1. tetragonal Ga₂Ir₄ScMg (P4/mmm, #123), neutral V(Mg), 32-atom supercell, elemental reference states: r²SCAN+SOC defect formation energy 2.83 eV